Simulation summary

Q: What does r²SCAN give for Ir7Ga3 [C2/m] (remark: doubtful: it includes the strain energy of another functional's geometry)?
A: The ΔH$_f$ is -0.05 eV/atom.

Task: estimate the r²SCAN result for Bi4SnS4 [C2/m].
Answer: ΔH$_f$ -0.20 eV/atom

Q: What does PET-OMat-S (machine-learned potential) give for VMoNi12In2 [I4/mmm]?
A: The ΔH$_f$ is -0.13 eV/atom.

Task: estimate the LDA result for NbSe$_6$Te$_2$Zr$_3$ [P3m1, no. 156] (remark: doubtful: it includes the strain energy of another functional's geometry).
Answer: ΔH$_f$ -0.98 eV/atom